Calculated properties

gaseous LuH3 (name: lutetium trihydride) was studied in CCSD(T)//ωB97X-D3(BJ) (remark: not checked against measurements), where its vertical ionization energy equals 9.69 eV, its adiabatic ionization energy (the cation is rearranged) equals 7.53 eV, its vertical electron affinity equals 0.33 eV, its adiabatic electron affinity equals 0.86 eV and its anion vertical detachment energy equals 1.01 eV.